Relaxed structures from a DFT study of SiH3SiH2 adsorbed on Si-terminated tetragonal MoSi2(112) precovered with 16.9 F per nm²

They can include metastable forms and reference structures, such as a clean host or a free molecule. Learned potentials proposed many of the starting structures, and made any amorphous part.

A slab (F21H5Mo24Si62), relaxed in rev-vdW-DF2 with the first 48 atoms held:
112
Lattice="12.8556 0 0 -3.222 9.6417 0 0 0 27.5" pbc="T T F"
Si 3.178 3.18 6
Si 9.606 3.18 6
Si -0.039 6.394 6
Si 6.389 6.394 6
Si 3.172 9.608 6
Si 9.6 9.608 6
Si 5.609 2.397 6.673
Si 12.036 2.397 6.673
Si 2.392 5.611 6.673
Si 8.82 5.611 6.673
Si -0.825 8.825 6.673
Si 5.603 8.825 6.673
Mo 1.581 1.583 7.321
Mo 8.009 1.583 7.321
Mo 4.793 4.797 7.321
Mo 11.22 4.797 7.321
Mo 1.576 8.011 7.321
Mo 8.004 8.011 7.321
Si 3.982 0.769 7.968
Si 10.41 0.769 7.968
Si 0.765 3.983 7.968
Si 7.193 3.983 7.968
Si 3.977 7.197 7.968
Si 10.404 7.197 7.968
Si 3.196 3.199 8.641
Si 9.624 3.199 8.641
Si -0.02 6.413 8.641
Si 6.407 6.413 8.641
Si 3.191 9.627 8.641
Si 9.619 9.627 8.641
Mo 5.597 2.385 9.289
Mo 12.024 2.385 9.289
Mo 2.38 5.599 9.289
Mo 8.808 5.599 9.289
Mo -0.836 8.813 9.289
Mo 5.591 8.813 9.289
Si 1.57 1.571 9.937
Si 7.997 1.571 9.937
Si 4.781 4.785 9.937
Si 11.209 4.785 9.937
Si 1.564 7.999 9.937
Si 7.992 7.999 9.937
Si 4 0.787 10.609
Si 10.428 0.787 10.609
Si 0.784 4.001 10.609
Si 7.212 4.001 10.609
Si 3.995 7.215 10.609
Si 10.423 7.215 10.609
Mo 3.162 3.169 11.229
Mo 9.596 3.186 11.225
Mo -0.032 6.388 11.217
Mo 3.176 9.598 11.224
Mo 9.599 9.608 11.215
Mo 6.381 6.403 11.254
Si 5.541 2.326 12.018
Si 11.959 2.407 11.981
Si 2.318 5.539 12.047
Si 8.794 5.586 12.007
Si -0.817 8.74 11.974
Si 5.575 8.797 12.042
Si 8 1.598 12.427
Si 4.761 4.793 12.416
Si 1.602 8.02 12.434
Si 1.543 1.557 12.488
Si -1.603 4.833 12.474
Si 8.041 8.059 12.508
Mo -2.409 7.221 13.117
Mo 3.976 0.741 13.224
Mo 10.442 0.857 13.223
Mo 0.77 3.952 13.249
Mo 7.209 4.045 13.184
Mo 4.006 7.245 13.248
Si 9.57 9.574 13.735
Si 9.088 2.69 14.245
Si 5.878 5.84 14.2
Si -0.49 6.022 14.306
Si 2.532 8.951 14.449
Si 2.577 2.401 14.462
Si -1.09 9.015 14.65
F 0.685 7.046 14.909
Si 5.252 1.731 15.042
F 6.11 3.142 14.961
F 10.002 4.186 15.031
Si 8.537 5.134 14.987
F 9.361 6.571 15.024
F 9.352 0.042 15.093
F -0.237 2.944 15.096
Si 2.082 4.934 15.093
F 3.075 6.256 15.051
Si 5.392 8.207 15.106
F 6.734 0.793 15.165
F 3.513 3.893 15.25
F 6.917 7.451 15.217
Si 11.543 1.718 15.422
F 8.502 2.374 15.726
F 5.485 5.492 15.742
F -0.995 5.546 15.777
F 2.035 2.065 15.953
F 2.269 8.534 15.986
F 12.258 0.52 16.252
F 8.099 5.052 16.508
F 4.857 1.782 16.581
F 1.649 4.942 16.619
F 4.908 8.152 16.616
F 10.826 2.389 16.682
Si -1.004 8.882 17.074
H 0.416 9.227 17.359
H 1.367 0.341 17.596
H 10.002 6.329 17.828
H -0.473 5.96 18.331
Si -1.582 6.948 18.286
H -1.794 7.515 19.654

A slab (F21H5Mo24Si62), relaxed in rev-vdW-DF2 with the first 48 atoms held:
112
Lattice="12.8556 0 0 -3.222 9.6417 0 0 0 27.5" pbc="T T F"
Si 3.178 3.18 6
Si 9.606 3.18 6
Si -0.039 6.394 6
Si 6.389 6.394 6
Si 3.172 9.608 6
Si 9.6 9.608 6
Si 5.609 2.397 6.673
Si 12.036 2.397 6.673
Si 2.392 5.611 6.673
Si 8.82 5.611 6.673
Si -0.825 8.825 6.673
Si 5.603 8.825 6.673
Mo 1.581 1.583 7.321
Mo 8.009 1.583 7.321
Mo 4.793 4.797 7.321
Mo 11.22 4.797 7.321
Mo 1.576 8.011 7.321
Mo 8.004 8.011 7.321
Si 3.982 0.769 7.968
Si 10.41 0.769 7.968
Si 0.765 3.983 7.968
Si 7.193 3.983 7.968
Si 3.977 7.197 7.968
Si 10.404 7.197 7.968
Si 3.196 3.199 8.641
Si 9.624 3.199 8.641
Si -0.02 6.413 8.641
Si 6.407 6.413 8.641
Si 3.191 9.627 8.641
Si 9.619 9.627 8.641
Mo 5.597 2.385 9.289
Mo 12.024 2.385 9.289
Mo 2.38 5.599 9.289
Mo 8.808 5.599 9.289
Mo -0.836 8.813 9.289
Mo 5.591 8.813 9.289
Si 1.57 1.571 9.937
Si 7.997 1.571 9.937
Si 4.781 4.785 9.937
Si 11.209 4.785 9.937
Si 1.564 7.999 9.937
Si 7.992 7.999 9.937
Si 4 0.787 10.609
Si 10.428 0.787 10.609
Si 0.784 4.001 10.609
Si 7.212 4.001 10.609
Si 3.995 7.215 10.609
Si 10.423 7.215 10.609
Mo 3.162 3.17 11.229
Mo 9.596 3.184 11.226
Mo -0.034 6.388 11.212
Mo 3.177 9.599 11.224
Mo 9.597 9.609 11.215
Mo 6.381 6.403 11.255
Si 5.542 2.327 12.019
Si 11.959 2.407 11.983
Si 2.317 5.542 12.046
Si 8.793 5.582 12.005
Si -0.816 8.739 11.973
Si 5.576 8.798 12.045
Si 8.004 1.595 12.428
Si 4.761 4.794 12.418
Si 1.604 8.021 12.431
Si 1.54 1.561 12.485
Si -1.603 4.835 12.473
Si 8.04 8.056 12.506
Mo -2.411 7.217 13.112
Mo 3.972 0.743 13.223
Mo 10.453 0.853 13.235
Mo 0.766 3.956 13.246
Mo 7.212 4.041 13.188
Mo 4.005 7.247 13.25
Si 9.575 9.565 13.732
Si 9.092 2.682 14.249
Si 5.885 5.843 14.204
Si -0.5 6.025 14.309
Si 2.57 2.408 14.459
Si 2.525 8.953 14.455
Si -1.084 9.01 14.634
F 0.722 7.038 14.828
Si 5.241 1.729 15.044
F 6.102 3.137 14.971
Si 8.543 5.118 14.988
F 9.359 6.561 15.015
F 9.364 0.036 15.105
F -0.276 3.026 15.09
F 10.013 4.185 15.054
Si 2.08 4.942 15.091
F 3.083 6.257 15.055
Si 5.385 8.211 15.103
F 6.727 0.788 15.168
F 6.909 7.436 15.203
F 3.505 3.891 15.256
Si 11.597 1.728 15.424
F 8.496 2.371 15.727
F 5.484 5.488 15.742
F -0.989 5.625 15.807
F 2.001 2.081 15.938
F 2.233 8.55 15.992
F 12.503 0.683 16.273
F 8.096 5.046 16.508
F 4.835 1.758 16.582
F 1.639 4.957 16.614
F 4.905 8.147 16.614
F 10.803 2.311 16.68
Si -1.065 8.685 17.032
H 0.152 7.859 17.271
H 8.647 7.942 17.395
H 2.376 0.389 17.628
Si 9.947 7.628 18.049
H 10.167 6.156 18.063
H 9.921 8.143 19.45

A slab (F21H5Mo24Si62), relaxed in rev-vdW-DF2 with the first 48 atoms held:
112
Lattice="12.8556 0 0 -3.222 9.6417 0 0 0 27.5" pbc="T T F"
Si 3.178 3.18 6
Si 9.606 3.18 6
Si -0.039 6.394 6
Si 6.389 6.394 6
Si 3.172 9.608 6
Si 9.6 9.608 6
Si 5.609 2.397 6.673
Si 12.036 2.397 6.673
Si 2.392 5.611 6.673
Si 8.82 5.611 6.673
Si -0.825 8.825 6.673
Si 5.603 8.825 6.673
Mo 1.581 1.583 7.321
Mo 8.009 1.583 7.321
Mo 4.793 4.797 7.321
Mo 11.22 4.797 7.321
Mo 1.576 8.011 7.321
Mo 8.004 8.011 7.321
Si 3.982 0.769 7.968
Si 10.41 0.769 7.968
Si 0.765 3.983 7.968
Si 7.193 3.983 7.968
Si 3.977 7.197 7.968
Si 10.404 7.197 7.968
Si 3.196 3.199 8.641
Si 9.624 3.199 8.641
Si -0.02 6.413 8.641
Si 6.407 6.413 8.641
Si 3.191 9.627 8.641
Si 9.619 9.627 8.641
Mo 5.597 2.385 9.289
Mo 12.024 2.385 9.289
Mo 2.38 5.599 9.289
Mo 8.808 5.599 9.289
Mo -0.836 8.813 9.289
Mo 5.591 8.813 9.289
Si 1.57 1.571 9.937
Si 7.997 1.571 9.937
Si 4.781 4.785 9.937
Si 11.209 4.785 9.937
Si 1.564 7.999 9.937
Si 7.992 7.999 9.937
Si 4 0.787 10.609
Si 10.428 0.787 10.609
Si 0.784 4.001 10.609
Si 7.212 4.001 10.609
Si 3.995 7.215 10.609
Si 10.423 7.215 10.609
Mo 3.182 3.188 11.225
Mo 9.586 3.188 11.221
Mo -0.034 6.39 11.23
Mo 6.383 6.407 11.213
Mo 3.184 9.612 11.22
Mo 9.622 9.61 11.279
Si 5.582 2.308 11.927
Si 11.985 2.361 11.99
Si 2.3 5.621 12.009
Si 8.737 5.561 12.029
Si -0.822 8.758 12.019
Si 5.542 8.78 12.088
Si 4.777 4.859 12.325
Si 8.021 1.62 12.44
Si 11.206 4.792 12.43
Si 7.986 8.023 12.445
Si 1.646 1.616 12.466
Si 1.655 8.056 12.467
Mo 4.032 0.794 13.213
Mo 10.391 0.837 13.206
Mo 0.79 3.989 13.179
Mo 7.067 4.007 13.24
Mo -2.392 7.203 13.223
Mo 4.024 7.085 13.282
Si 9.221 9.186 14.12
Si 2.905 2.907 14.235
Si -0.548 5.667 14.349
Si 8.735 2.586 14.483
Si 5.352 2.667 14.47
Si 2.613 5.239 14.638
Si 5.294 5.296 14.621
F 2.854 0.026 15.004
F 7.079 0.483 15.048
F 0.593 1.05 15.005
F 11.281 2.035 15.029
F 9.803 3.986 15.04
Si 8.333 5.077 15.038
F 9.369 6.373 15.012
F 2.869 7.952 15.02
Si 2.345 9.549 15.029
F 6.369 9.523 15.028
Si -0.018 2.661 15.082
Si 5.644 8.019 15.06
Si -1.077 8.17 15.081
F 7.022 7.184 15.324
F 0.415 7.383 15.274
F 8.784 8.938 15.662
F 2.634 2.432 15.798
F -1.052 5.393 15.873
F 8.645 2.107 16.01
F 5.53 2.511 16.073
F 5.311 5.263 16.241
F 5.02 8.114 16.524
F 1.811 9.559 16.528
F 0.082 2.944 16.642
F 8.048 5.006 16.596
F -1.595 8.17 16.581
Si 2.395 5.512 17.044
H 0.933 5.708 17.256
H 3.087 6.791 17.359
H 4.544 3.413 18.261
H 2.219 2.657 18.504
Si 3.14 3.823 18.51
H 3.049 4.519 19.831

A slab (F21Mo24Si60), relaxed in rev-vdW-DF2 with the first 48 atoms held:
105
Lattice="12.8556 0 0 -3.222 9.6417 0 0 0 27.5" pbc="T T F"
Si 3.178 3.18 6
Si 9.606 3.18 6
Si -0.039 6.394 6
Si 6.389 6.394 6
Si 3.172 9.608 6
Si 9.6 9.608 6
Si 5.609 2.397 6.673
Si 12.036 2.397 6.673
Si 2.392 5.611 6.673
Si 8.82 5.611 6.673
Si -0.825 8.825 6.673
Si 5.603 8.825 6.673
Mo 1.581 1.583 7.321
Mo 8.009 1.583 7.321
Mo 4.793 4.797 7.321
Mo 11.22 4.797 7.321
Mo 1.576 8.011 7.321
Mo 8.004 8.011 7.321
Si 3.982 0.769 7.968
Si 10.41 0.769 7.968
Si 0.765 3.983 7.968
Si 7.193 3.983 7.968
Si 3.977 7.197 7.968
Si 10.404 7.197 7.968
Si 3.196 3.199 8.641
Si 9.624 3.199 8.641
Si -0.02 6.413 8.641
Si 6.407 6.413 8.641
Si 3.191 9.627 8.641
Si 9.619 9.627 8.641
Mo 5.597 2.385 9.289
Mo 12.024 2.385 9.289
Mo 2.38 5.599 9.289
Mo 8.808 5.599 9.289
Mo -0.836 8.813 9.289
Mo 5.591 8.813 9.289
Si 1.57 1.571 9.937
Si 7.997 1.571 9.937
Si 4.781 4.785 9.937
Si 11.209 4.785 9.937
Si 1.564 7.999 9.937
Si 7.992 7.999 9.937
Si 4 0.787 10.609
Si 10.428 0.787 10.609
Si 0.784 4.001 10.609
Si 7.212 4.001 10.609
Si 3.995 7.215 10.609
Si 10.423 7.215 10.609
Mo 3.163 3.163 11.24
Mo 9.598 3.188 11.233
Mo -0.033 6.389 11.224
Mo 3.173 9.6 11.231
Mo 9.595 9.6 11.202
Mo 6.38 6.4 11.262
Si -0.798 8.736 11.844
Si 5.554 2.337 11.994
Si 11.952 2.41 11.981
Si 8.792 5.582 11.987
Si 5.569 8.797 12.041
Si 2.317 5.533 12.05
Si 8 1.597 12.435
Si 4.757 4.787 12.426
Si 1.611 8.007 12.442
Si 1.513 1.571 12.498
Si -1.597 4.84 12.487
Si 8.027 8.048 12.5
Mo -2.414 7.234 13.139
Mo 3.994 0.751 13.243
Mo 10.444 0.855 13.232
Mo 7.219 4.043 13.194
Mo 0.764 3.952 13.269
Mo 4.005 7.244 13.255
Si 9.513 9.589 13.709
Si 5.88 5.835 14.202
Si -1.076 9.082 14.245
Si 9.097 2.685 14.258
Si -0.509 6.009 14.357
Si 2.582 2.417 14.484
Si 2.546 8.949 14.453
F 0.664 7.054 14.898
F 6.12 3.144 14.988
Si 8.541 5.116 15.011
F 9.353 6.561 15.011
F 9.346 0.036 15.1
Si 5.276 1.732 15.076
F -0.265 2.978 15.125
F 10.014 4.176 15.066
Si 2.055 4.944 15.117
F 3.067 6.247 15.07
Si 5.39 8.201 15.114
F 6.744 0.79 15.205
F 6.914 7.448 15.232
F 3.477 3.865 15.312
Si 11.604 1.678 15.432
F 8.511 2.377 15.741
F 5.481 5.485 15.743
F -1.032 5.621 15.84
F 2.034 1.948 15.935
F 2.202 8.565 15.983
F 12.504 0.565 16.21
F 8.117 5.064 16.536
F 4.846 1.764 16.604
F 1.614 4.95 16.639
F 4.887 8.146 16.617
F 10.825 2.224 16.709
